Calculations on As$_{2}$BaIr$_{2}$ (I4/mmm) with r2SCAN meta-GGA yield a bulk modulus B$_{0}$ of 96 GPa.
With r2SCAN meta-GGA, we obtain for GeSi5As4 (C2/m) a bulk modulus B$_{0}$ of 35 GPa.
With r2SCAN meta-GGA, we obtain for F$_{4}$O$_{2}$Rb$_{2}$W (Cm) a bulk modulus B$_{0}$ of 29 GPa.
With r2SCAN meta-GGA, we obtain for CuNiSe$_{2}$ (P-3m1) a bulk modulus B$_{0}$ of 98 GPa.